Calculated properties

| formula | space group | method | result |
|---|---|---|---|
| CaGaSi | P63/mmc | r²SCAN | Ca 3d contribution to N(EF) in states per eV per Ca atom 0.54; Ga 4s contribution to N(EF) in states per eV per Ga atom 0.035; Ga 4p contribution to N(EF) in states per eV per Ga atom 0.28; Si 3p contribution to N(EF) in states per eV per Si atom 0.20 |
| RuTa3S6 | P6322 | r²SCAN | Ru 4d contribution to N(EF) in states per eV per Ru atom 1.07; Ta 5d contribution to N(EF) in states per eV per Ta atom 0.42; S 3p contribution to N(EF) in states per eV per S atom 0.16 |
| Sr2Pt3InGe4 | P-4m2, no. 115 | r²SCAN | Sr 4d contribution to N(EF) in states per eV per Sr atom 0.31; Pt 5d contribution to N(EF) in states per eV per Pt atom 0.27; In 5s contribution to N(EF) in states per eV per In atom 0.027; In 5p contribution to N(EF) in states per eV per In atom 0.16; Ge 4s contribution to N(EF) in states per eV per Ge atom 0.055; Ge 4p contribution to N(EF) in states per eV per Ge atom 0.38 |
| ScAu8Zn2 | C2/m, no. 12 | r²SCAN | Sc 3d contribution to N(EF) in states per eV per Sc atom 0.48; Au 5d contribution to N(EF) in states per eV per Au atom 0.049; Zn 3d contribution to N(EF) in states per eV per Zn atom 0.004 |
| Na3PaPu2Te6 | C2/m, no. 12 | r2SCAN+rVV10 | Pa 6d contribution to N(EF) in states per eV per Pa atom 0.069; Pa 5f contribution to N(EF) in states per eV per Pa atom 0.37; Pu 6d contribution to N(EF) in states per eV per Pu atom 0.068; Pu 5f contribution to N(EF) in states per eV per Pu atom 4.08; Te 5s contribution to N(EF) in states per eV per Te atom 0.002; Te 5p contribution to N(EF) in states per eV per Te atom 0.022 |
| Sc2NiAu | Fm-3m | r²SCAN | Sc 3d contribution to N(EF) in states per eV per Sc atom 0.67; Ni 3d contribution to N(EF) in states per eV per Ni atom 0.55; Au 5d contribution to N(EF) in states per eV per Au atom 0.11 |
| Ti2MnFe3 | R-3m, no. 166 | r²SCAN | Ti 3d contribution to N(EF) in states per eV per Ti atom 0.34; Mn 3d contribution to N(EF) in states per eV per Mn atom 0.30; Fe 3d contribution to N(EF) in states per eV per Fe atom 0.32 |
| Sc8Sb3PTe4 | R-3m, no. 166 | r²SCAN | Sc 3d contribution to N(EF) in states per eV per Sc atom 1.00; Sb 5s contribution to N(EF) in states per eV per Sb atom 0.004; Sb 5p contribution to N(EF) in states per eV per Sb atom 0.073; P 3p contribution to N(EF) in states per eV per P atom 0.039; Te 5s contribution to N(EF) in states per eV per Te atom 0.005; Te 5p contribution to N(EF) in states per eV per Te atom 0.086 |